DFT results

InSbSe₃, free-standing 2D crystal by DFT-PBEsol -> near-Fermi-level density of states (DOS, window half-width ≈ 0.4 eV) 0.200 states/eV per atom